First-principles data

HgCr2S4 (Fd-3m), -3% uniaxial strain along [110], other dimensions held by PET-OMat-S (machine-learned potential) -> energy relative to the unstrained cell 7.122 meV/atom, uniaxial stress, positive in tension -3.991 GPa
Au7In3Sn2Bi3 (P3m1) by rev-vdW-DF2 (remark: doubtful: it includes the strain energy of another functional's geometry) -> formation energy -0.04 eV per atom
ordered Zr0.25Hf0.75O2 (C222) by GGA-PBEsol -> mean electron effective mass 0.61 electron masses
InGaAl2Sb4 (P-4m2) by GGA-PBE (remark: without LO-TO splitting) -> highest zone-center phonon frequency 314 cm⁻¹
ZrPtSi2 (Pmc21) by GGA-PBE -> density of states within about 0.2 eV of the Fermi level 0.495 states/eV per atom
TaRu3 (Pm-3m), +1% [110] uniaxial strain by LAK (remark: doubtful: the k-mesh, or the interpolation on it, may be too coarse) -> energy relative to the unstrained cell 1.225 meV/atom, uniaxial stress, positive in tension 2.895 GPa
Ba2TaTiO6 (Fm-3m) by MACE-MPA-0 (machine-learned potential) -> formation energy -3.17 eV per atom
SiCO4 (C2221), at 15 GPa by r2SCAN+D4 -> calculated smallest direct gap 7.584 eV
TiMo (R-3m) by r²SCAN -> density of states within about 0.2 eV of the Fermi level 1.153 states/eV per atom, mean Fermi velocity 4.274 10⁵ m/s, energy relative to the Pmm2 structure 278.9 meV/atom
K3Au3Sb2 (R-3m), +1.5% [0001] uniaxial strain by HSE06@PBE -> calculated smallest direct gap 1.640 eV
AgLaO2 (R-3m), using the NaLaO2 cell parameters by GGA-PBEsol -> calculated band gap 1.30 eV
Ba3PBi (P-6m2) by PET-OMat-S (machine-learned potential) (remark: without LO-TO splitting) -> highest zone-center phonon frequency 201 cm⁻¹
Mg4SnSiO8 (F-43m) by optB88-vdW -> bulk modulus 149 GPa
ordered Ge2.5Si0.5N4 (I-4), biaxial ε∥ = +2.4%, (001) plane by PBE0@PBE -> calculated band gap 4.10 eV
B20 FeSi by LAK -> volume 10.9 Å³ per atom
NaBiS2 (R-3m), +3% uniaxial strain along [11-20], other dimensions held by GGA-PBE -> energy relative to the unstrained cell 5.577 meV/atom, uniaxial stress, positive in tension 2.369 GPa